Simulation summary

DFT (r2SCAN) predicts that Zn2SnO4 (P4122):Si_Zn 6.25%, 1.5×10²¹ cm⁻³ (periodic array of neutral dopants, site beside 4 O, at the undoped r2SCAN lattice, site symmetry 2) (remark: not checked against measurements; another form is close in energy, and other methods may prefer it) has an average bond length around Si of 1.668 Å, a d_min(Si–NN) of 1.660 Å, a longest first-neighbour distance around the silicon atom of 1.676 Å, a Si displacement from the substitutional site of 0.02 Å, a ⟨dNN⟩ of the replaced atom in the pure host of 1.994 Å and an average relative change in lattice parameter for an unconstrained cell of 0.263 %.

DFT (r2SCAN) predicts that GaP (space group F-43m) doped with Si to 1.5×10²¹ cm⁻³ (6.25% substitution of P) (r2SCAN cell size and shape kept as before doping, periodically spaced neutral dopants, local point group -43m) (remark: not checked against measurements) has an average bond length around Si of 2.365 Å, a Si displacement from the substitutional site of 0.00 Å and a ⟨dNN⟩ of the replaced atom in the pure host of 2.361 Å.

DFT (r2SCAN) gives Si_P-doped InAlP2 (P-4m2) at 1.56% site fraction, 3.4×10²⁰ Si/cm³ (ordered alloy, periodic array of neutral dopants, at the undoped r2SCAN lattice, site symmetry mm2) (remark: not checked against measurements) an average bond length around Si of 2.510 Å, a d_min(Si–NN) of 2.420 Å, a longest first-neighbour distance around the silicon atom of 2.599 Å, a Si displacement from the substitutional site of 0.10 Å, a total moment μ_tot per dopant of 0.98 Bohr magnetons and a ⟨dNN⟩ of the replaced atom in the pure host of 2.463 Å.